## HfSiO4 (I41/amd, tetragonal), F on the O site neighboring the O vacancy, charge 0, spin 1/2, about Cs symmetry, nucleus: Hf with 1 F at 2.06 Å and 7 O at 2.07 to 2.29 Å, 4.36 Å from the atom with the most spin
r²SCAN on HSE06 geometries results
remark: this charge is never the stable one
local spin population from Voronoi analysis: 0.006 electrons

## intermetallic OsAl (Pm-3m, cubic), P at an interstitial site, most stable site, P next to 2 Al and 4 Os
r2SCAN results
remark: rough, from a coarse k-mesh
defect relaxation volume: 20.4 Å³

## elementary step MoI4* + SiI3* → MoI3* + SiI4* on Si-terminated Mo5Si3(110)
r²SCAN+rVV10//rev-vdW-DF2 results
remark: this method puts whole depositions too far uphill
reaction energy E_rxn, non-interacting separate adsorbates: -2.00 eV

## *ZrF2 + *H → *ZrF + *HF on ZrAl3(110) (D0₂₃, Al-terminated)
RPBE//rev-vdW-DF2 results
remark: the saddle is only one stage's, and another may be higher; DFT didn't follow the whole path
activation energy relative to the separately adsorbed reactants: 2.20 eV

## amorphous oxide of In and Zn in the atomic ratio 2:1, O atom (bonded to 2 In and 2 Zn; 2.80 Å from the defect) at an O vacancy (charge 0; the missing O was bonded to 3 In and 1 Zn; nearest metals In at 1.6 Å, In at 2.1 Å, In at 2.4 Å, Zn at 2.7 Å and In at 3.7 Å)
LAK on r²SCAN geometries results
remark: such values missed their lab check; a learned potential made the glass; it may ionize in a larger cell
¹⁷O NMR quadrupolar coupling parameter C_Q: 2.31 MHz

## monoclinic HfO2, Lu on the Hf site neighboring Nb on the Hf site, charge -1, spin 1/2, about C1 symmetry, nucleus: Nb with 7 O at 2.00 to 2.27 Å, part of the defect and with the most spin
HSE06 results
remark: transition-metal guests' couplings missed their lab check; much of the isotropic part may be the PAW potential's error; the PAW potential put a test molecule's isotropic part far off; the orbital term is left out, and may be large
⁹³Nb Fermi contact hyperfine coupling a_iso: -253 MHz

## layered hexagonal (held flat) AlN with Y on 33.3% of the cation sites, clamped to the wurtzite phase's (0001) plane at -1% biaxial strain, one quasi-random Al32Y16N48 cell
PBEsol results
remark: not checked against measurements
energy difference from the wurtzite film, E − E_film(wurtzite): 353.1 meV per formula unit

## regular O atom near the interface of SiO2 on 4H-SiC(1-100), 1.1 Å into the amorphous SiO2 from interface 1, total charge +1, reaction: H in a bond of the channel → H on the interface's O
r2SCAN results
remark: one path at one site in one model; only H's modes are counted; not checked against measurements
ZPE correction to the forward barrier (H): -0.116 eV
zero-point energy contribution to the forward reaction barrier for deuterium: -0.082 eV
zero-point energy correction to the reverse barrier for hydrogen: -0.148 eV
ZPVE correction to the reverse reaction barrier with D: -0.104 eV
zero-point energy correction to the reaction energy, with hydrogen: 0.031 eV
difference in zero-point energy between products and reactants, with deuterium: 0.022 eV

## Zn on Al's site near the interface of amorphous Al2O3 on amorphous InGaZnO4, 4.9 Å into the amorphous Al2O3 from interface 2, at a site bonded to 5 O
HSE06 results
remark: one site in one model
total spin moment in charge state -1: 0.00 μB
shortest interatomic distance from the Zn atom to a bonded neighbour, O, charge state -1: 1.874 Å
IAO charge of the Zn atom, charge state -1: 1.57 e

## CO adsorbed on the Al/Rh-terminated (110) surface of RhAl precovered with Al at 11.9 nm⁻², 1.01 nm² cell
r²SCAN+rVV10//rev-vdW-DF2 results
remark: the same calculation in rev-vdW-DF2 missed its lab check on clean surfaces; the surface itself rearranges
adsorbate binding energy (negative = attractive): -0.92 eV
shift in adsorption energy vs. the clean surface (positive if weaker): 1.14 eV

## α-quartz SiO2(10-10) with 7.6 vicinal silanols per nm², etch step (*O)Si(OH)3 + H2O(g) → *OH + Si(OH)4(g) (H2O breaking the last Si-O back bond, with a neighbouring group of the surface as the proton's relay; once the site has reacted with 2 H2O), 1.31 nm² cell
HSE06-D3(BJ)//r²SCAN+rVV10 results
calculated E_gap (thin slab, incl. surface states, before reaction): 7.48 eV
slab HOMO energy vs. vacuum before the reaction step: -8.95 eV
vacuum-aligned LUMO level of the starting slab: -1.46 eV
calculated band gap of the thin slab at the transition state, including surface states: 6.68 eV
calculated thin-slab band gap including surface states after the reaction step and removal of any gaseous product: 7.42 eV
highest occupied eigenvalue of the reacted slab, referenced to the vacuum level, with no gas-phase products present: -9.48 eV

## ZrCp(NMe2)3 adsorbed on fluorinated β-Ga2O3(010), with 2.9 terminal F and 8.7 bridging F per nm², coverage 0.73 per nm², intact
r²SCAN+rVV10 results
remark: the surface is metastable, as it has a lower form; a bond of the surface opens
net Bader charge of the adsorbate: 0.54 e
vacuum level shift upon adsorption: -1.73 eV